DFT results

compound; case; method; remark; zero-point energy correction to the forward activation energy, with hydrogen [eV]; forward-barrier shift from zero-point motion with deuterium [eV]; zero-point energy correction to the reverse barrier for hydrogen [eV]; ΔE_ZPE,rev (D) [eV]; reaction-energy shift from zero-point motion for ¹H [eV]; ZPE correction to the reaction energy (D) [eV]
an N dangling bond (backed by two Si) near the interface of Si2N2O on Si(001); 0.9 Å into the amorphous Si2N2O from interface 1, total charge +1, reaction: among the atoms of N-H + H on an anion, a step that breaks Si-H, Si-Si, Si-H and N-H and forms Si-Si, Si-N and H-H; DFT-r2SCAN; "one path at one site in one model; a more direct path may be much lower; an end point may not be fully relaxed; more than one step, with one saddle converged; the path dips below its start; only H's modes are counted; not checked against measurements"; -0.146; -0.103; -0.068; -0.048; -0.078; -0.055
SiO2 on Si(001) (model 2); Si dangling bond (backed by three Si, a model of the Pb1 centre) near the interface, 1.1 Å into the Si from interface 2, total charge 0, reaction: Si-H → H in one of that atom's back bonds; DFT-r2SCAN; "one path at one site in one model; the bonds that change differ from those named; an end point may not be fully relaxed; more than one step, with one saddle converged; the path dips below its end; only H's modes are counted; the same calculation in HSE06 missed its lab check"; -0.059; -0.042; -0.047; -0.033; -0.013; -0.009
regular Hf-O bond near the interface of monoclinic HfO2(001) on amorphous SiO2; 0.3 Å into the monoclinic HfO2 from interface 1, total charge 0, reaction: Hf-O + HF → Hf-F + H-O; DFT-r2SCAN; "one path at one site in one model; the bonds that change differ from those named; only H's modes are counted, with one too many at the saddle; not checked against measurements"; -0.124; -0.088; -0.138; -0.098; 0.014; 0.010
three-coordinated Si defect (2 × Si, 1 × O neighbors) near the interface of Si(001) with a SiO2/HfO2 stack, SiO2 next to the Si; 0.6 Å into the Si from interface 1, the upper (001) face of Si against SiO2, total charge 0, reaction: Si-H + HCl → Si-Cl + H2; DFT-r2SCAN; "one path at one site in one model; the products have a lower arrangement; only H's modes are counted, with one too many at the saddle; not checked against measurements"; 0.028; 0.020; 0.069; 0.049; -0.041; -0.029
regular C-C bond near the interface of SiO2 with the (0001) and (000-1) faces of 4H-SiC (model 4); 1.1 Å into the 4H-SiC from interface 1, the Si face, (0001), of 4H-SiC against SiO2, total charge 0, reaction: C-C + H2O → C-OH + H-C; DFT-r2SCAN; "one path at one site in one model; only H's modes are counted, with one too many at the saddle; not checked against measurements"; -0.040; -0.028; -0.020; -0.014; -0.020; -0.014
O vacancy in the vicinity of the a-InGaZnO4/a-SiO2 interface (model no. 2); 3.4 Å into the amorphous InGaZnO4 from interface 2, total charge 0, reaction: the O vacancy + H2 → 2 H on its cations; DFT-r2SCAN; "one path at one site in one model; only H's modes are counted; not checked against measurements"; -0.106; -0.075; -0.063; -0.045; -0.043; -0.030
oxygen vacancy near the a-Al2O3/a-In3GaZn2O8 interface; 5.1 Å into the amorphous Al2O3 from interface 2, total charge +1, reaction: H in the O vacancy → the vacancy + H on a nearby anion; DFT-r2SCAN; "one path at one site in one model; only H's modes are counted; not checked against measurements"; -0.068; -0.048; -0.169; -0.120; 0.101; 0.072
a regular O atom near the interface of amorphous Al2O3 on amorphous InGaZnO4; 0.4 Å into the amorphous Al2O3 from interface 2, total charge +1, reaction: O-H → H on another O, sought towards the channel's middle; DFT-r2SCAN; "one path at one site in one model; the start is hardly a minimum; only H's modes are counted, with one too many at the saddle; not checked against measurements"; -0.079; -0.056; -0.113; -0.080; 0.034; 0.024
Si dangling orbital (•Si≡Ge2Si) in the near-interface region of HfO2/SiO2 on (001)-oriented Si0.75Ge0.25 strained to the Si lattice; 0.6 Å into the Si0.75Ge0.25 from interface 4, the lower (001) face of Si0.75Ge0.25 against SiO2, total charge 0, reaction: Si-H → bare Si + H on a nearby anion; DFT-r2SCAN; "one path at one site in one model; the products have a lower arrangement; only H's modes are counted; the same calculation in HSE06 missed its lab check"; 0.064; 0.045; -0.027; -0.019; 0.091; 0.064
As_2O≡Ga• near Al2O3 on cation-terminated In0.5Ga0.5As(001); 0.5 Å into the In0.5Ga0.5As from interface 1, the upper cation-terminated (001) face of In0.5Ga0.5As against Al2O3, total charge 0, reaction: Ga• + H2O → Ga-OH + H; DFT-r2SCAN; "one path at one site in one model; the released atom ends up bonded, not free; the reactants have a lower arrangement; only H's modes are counted; not checked against measurements"; -0.189; -0.134; -0.095; -0.067; -0.094; -0.067
oxygen vacancy near the a-HfO2/a-InGa3Zn2O8 interface; 2.0 Å into the amorphous HfO2 from interface 1, total charge +2, reaction: H in the O vacancy + H on a nearby anion → the vacancy + H2; DFT-r2SCAN; "one path at one site in one model; only H's modes are counted; not checked against measurements"; -0.131; -0.093; -0.103; -0.073; -0.028; -0.020